Simulation summary

Formula & Method & Remark & Neutral defect formation energy referenced to N$_2$ gas and solid Te [eV] \\
\hline
free-standing 2H-WTe$_2$ monolayer with N at the Te site & rev-vdW-DF2 & not checked against measurements & 0.30 \\